First-principles data

- monoclinic scandium indium nitride (Sc5InN6) [P2/m]: r2SCAN (remark: doubtful) total (electronic + ionic) dielectric constant 45.4
- orthorhombic potassium tantalum oxide (KTaO3) [Cmcm]: PBE mass density 4.340 g/cm3, mean nearest-neighbor separation 2.040 Å, unit-cell parameter a 7.805 Å, b-axis lattice constant 9.054 Å, c-axis length 5.805 Å, K-site bond length averaged over the 4 nearest neighbours 2.627 Å [observed: KTaO3 (cubic perovskite, Pm-3m): density 7.022 g/cm³ (calculated from crystal structure)]